Calculated properties

With r2SCAN+rVV10, we obtain for SrBaCs2AsSb in Pmm2 an alloy formation enthalpy from the P4mm parent compounds Cs2Sr2AsSb and Cs2Ba2AsSb of 10.68 meV per atom.